Calculated properties

compound & symmetry & case & theory & result \\
\hline
YThFeCo3Al2 & Pmma & - & r²SCAN & formation enthalpy -0.3 eV/atom \\
ScOs3Be2Al6(11-21) surface & P6/mmm & - & r²SCAN & γ_surf 1.9 J/m² \\
CsC5 & Cmmm & (001) surface & r²SCAN+rVV10 & vacuum work function 2.3 eV \\
AuVO4 & C2/c & (11-2) surface & r²SCAN & γ_surf 0.5 J/m² \\
AgCd2AlO4 & I-42m & - & r²SCAN & mass density 6.14 g/cm³; energy above the convex hull of competing phases 92 meV/atom; cohesive energy per atom 4.11 eV/atom \\
NaPt8 & P-3m1 & - & GGA-PBEsol & formation enthalpy 0.0 eV/atom \\
Sc5Ta3N10 & C2/m & - & r²SCAN & cell volume per atom 12 Å³ per atom \\
ZnBeSe2 & Pmc2_1 & - & HSEsol & cell volume per atom 19 Å³ per atom \\
KNbTe2 & P31m & - & HSE & theoretical minimum direct band gap 1.10 eV; theoretical Eg (with SOC) 0.86 eV \\
Li6Cu4Be5Sn4SiS20(100) surface & I-4 & - & r²SCAN & γ_surf 0.7 J/m² \\
Zn3Al3O8 & R-3m & - & r²SCAN & largest atom-resolved magnetic moment 0.16 μB; saturation magnetisation μ_0M_s 0.09 T; magnitude of the spin polarization at the Fermi level 100 % \\
Ni3Ga2GeSi3 & P3m1 & - & r²SCAN & mass density 6.29 g/cm³; energy above the convex hull of competing phases 60 meV/atom; cohesive energy per atom 4.47 eV/atom; total DOS at the Fermi energy 0.23 per eV per atom \\